Within LDA, Al3BAs4 [No. 160] is found to have a lattice constant a of 3.835 Å, a lattice constant c of 38.13 Å, a density of 4.014 g/cm³ and a mean distance to the nearest neighbour of 2.298 Å.
WTiO4 [No. 65] (ε_[001] = +1.2%, uniaxial) was studied in PBE, where its lattice constant a equals 6.663 Å, its lattice constant b equals 6.899 Å, its lattice constant c equals 2.909 Å, its density equals 7.344 g/cm³, its mean distance to the nearest neighbour equals 1.992 Å and its shortest distance from O to its first shell of neighbours equals 1.972 Å.
ordered Ta0.8Nb0.2C [No. 139] (under 8 GPa) was studied in PBE, where its lattice constant a equals 3.141 Å, its lattice constant c equals 22.20 Å, its density equals 13.30 g/cm³, its mean distance to the nearest neighbour equals 2.213 Å, its shortest distance from Nb to its first shell of neighbours equals 2.221 Å and its longest distance from Nb to its first shell of neighbours equals 2.230 Å.
Ni2GeSi [Pmc21] (-3% uniaxial strain along [100]) was studied in PBEsol, where its lattice constant a equals 3.286 Å, its lattice constant b equals 5.724 Å, its lattice constant c equals 5.283 Å, its density equals 7.291 g/cm³, its mean distance to the nearest neighbour equals 2.293 Å and its shortest distance from Ge to its first shell of neighbours equals 2.317 Å.